Calculated properties

Crystal	Symmetry	Case	Method	Remark	Result
As₂Ca₂Sr	P3̄m1	(0001) in-plane biaxial strain of +1.2%	r²SCAN	-	energy relative to the unstrained cell 2.036 meV/atom; mean in-plane stress, positive in tension 0.875 GPa
F₂O₆P₂Zr	P3̄m1	(0001) in-plane biaxial strain of +3%	LDA	-	energy relative to the unstrained cell 13.48 meV/atom; mean in-plane stress, positive in tension 5.765 GPa
O₆Se₂Sn	P2₁/c	(100) in-plane biaxial strain of -1.2%	LDA	-	energy relative to the unstrained cell 0.704 meV/atom; mean in-plane stress, positive in tension -0.640 GPa
Ag₂BeS₄Ti	I4̄2m	uniaxial strain ε = -1% along [100]	PET-OMat-S (machine-learned potential)	-	energy relative to the unstrained cell 0.227 meV/atom; uniaxial stress, positive in tension -0.360 GPa
BeCd3S4	P-43m	+1% biaxial strain in the (001) plane	BLYP+D3(BJ)	-	energy relative to the unstrained cell 0.879 meV/atom; mean in-plane stress, positive in tension 0.640 GPa
HfPt₂Se₈Sn	P2/m	uniaxial strain ε = +1.2% along [100]	MACE-MPA-0+D3(BJ) (machine-learned potential)	-	energy relative to the unstrained cell 0.694 meV/atom; uniaxial stress, positive in tension 0.805 GPa
GeO₄Zr	Cmmm	ε_biax = -2.25% in the (010) plane, all other strains zero	rigid-ion Morse (force field)	-	energy relative to the unstrained cell 29.26 meV/atom; mean in-plane stress, positive in tension -20.05 GPa
Ge₂S₃SeSn₂	R3m	under +3.38% shear between [11̄00] and [0001]	GGA-PBEsol	-	energy relative to the unstrained cell 3.025 meV/atom; shear stress 1.394 GPa
RuV₅	Cmmm	(100) in-plane biaxial strain of -0.75%	PET-OMAD-S (machine-learned potential)	-	energy relative to the unstrained cell 1.209 meV/atom; mean in-plane stress, positive in tension -2.032 GPa
GaInO₄Zn	R3m	uniaxial strain ε = -1.5% along [112̄0]	optPBE-vdW	-	energy relative to the unstrained cell 1.309 meV/atom; uniaxial stress, positive in tension -2.324 GPa
Ga₂S₂Te	I4₁md	(110) in-plane biaxial strain of +0.75%	MS0	-	energy relative to the unstrained cell 0.142 meV/atom; mean in-plane stress, positive in tension 0.258 GPa
TaPd2	Immm	-2.25% biaxial strain in the (100) plane, other dimensions held	SevenNet-l3i5 (machine-learned potential)	-	energy relative to the unstrained cell 25.70 meV/atom; mean in-plane stress, positive in tension -12.16 GPa
Cu₂InLaO₄	P3̄m1	ε_biax = +3% in the (0001) plane, all other strains zero	GGA-PBEsol	-	energy relative to the unstrained cell 18.23 meV/atom; mean in-plane stress, positive in tension 5.733 GPa
alpha-GeTe	-	(101̄0) in-plane biaxial strain of -1.6%	GGA-PBEsol	-	energy relative to the unstrained cell 1.712 meV/atom; mean in-plane stress, positive in tension -0.646 GPa
full-Heusler NbFe2Al	Fm-3m	-2% biaxial strain in the (110) plane	OFR2	-	energy relative to the unstrained cell 16.44 meV/atom; mean in-plane stress, positive in tension -10.43 GPa
CdMg₂Te₄Zn	P4̄m2	(110) in-plane biaxial strain of +1%	PET-OMAD-S (machine-learned potential)	-	energy relative to the unstrained cell 0.789 meV/atom; mean in-plane stress, positive in tension 0.395 GPa
NbO₅P	P4/nmm	(100) in-plane biaxial strain of -0.8%	GGA-PBEsol	-	energy relative to the unstrained cell 1.224 meV/atom; mean in-plane stress, positive in tension -2.075 GPa
Ag₂HgS₃SeSn	Cm	+2% strain along the [010] axis, no transverse cell relaxation	GGA-PBEsol	-	energy relative to the unstrained cell 2.393 meV/atom; uniaxial stress, positive in tension 1.536 GPa
alpha-Si3N4	P31c	+1.5% biaxial strain in the (11-20) plane	GFN1-xTB (tight binding)	-	energy relative to the unstrained cell 5.611 meV/atom; mean in-plane stress, positive in tension 5.149 GPa
alpha-SSn	-	(010) in-plane biaxial strain of -2.4%	GGA-PBEsol	doubtful: it relaxed to a cell whose proportions differ from the given one's by over 8%	energy relative to the unstrained cell 5.852 meV/atom; mean in-plane stress, positive in tension -1.760 GPa
NaRbS₂Zn	C2/c	under +1.8% shear between [010] and [100]	r²SCAN+D3(BJ)	-	energy relative to the unstrained cell 0.381 meV/atom; shear stress 0.275 GPa
tetragonal PtS	-	uniaxial strain ε = -1.5% along [100]	BEEF-vdW	-	energy relative to the unstrained cell 2.024 meV/atom; uniaxial stress, positive in tension -2.181 GPa
half-Heusler CoSbTi	-	uniaxial strain ε = -2% along [110]	PET-OMAD-S (machine-learned potential)	-	energy relative to the unstrained cell 3.725 meV/atom; uniaxial stress, positive in tension -3.649 GPa
La2PtCu	Amm2	-3.6% biaxial strain in the (100) plane	MACE-MPA-0 (machine-learned potential)	-	energy relative to the unstrained cell 11.28 meV/atom; mean in-plane stress, positive in tension -2.223 GPa